Compound & Symmetry & Method & Result \\
\hline
BiPTe & P3m1 & PBE+D3(BJ) & density 7.578 g/cm³; mean distance to the nearest neighbour 2.824 Å; lattice constant a 4.081 Å; lattice constant c 16.75 Å; mean distance from the P site to its first shell of neighbours 2.779 Å \\
W2Nb2Si3Ge & Pmm2 & GGA-PBEsol & density 9.631 g/cm³; mean distance to the nearest neighbour 2.566 Å; lattice constant a 2.968 Å; lattice constant b 7.679 Å; lattice constant c 5.375 Å; mean distance from the Nb site to its 12 nearest neighbours 2.839 Å \\
TiNb3Rh6Al2 & P-3m1 & r²SCAN & density 9.171 g/cm³; mean distance to the nearest neighbour 2.563 Å; lattice constant a 4.399 Å; lattice constant c 10.79 Å; mean distance from the Rh site to its 8 nearest neighbours 2.704 Å \\
AlGa2P3 & Cc & LDA & density 3.633 g/cm³; mean distance to the nearest neighbour 2.339 Å; lattice constant a 6.622 Å; lattice constant b 11.47 Å; lattice constant c 6.622 Å; β of the conventional cell 109.5 ° \\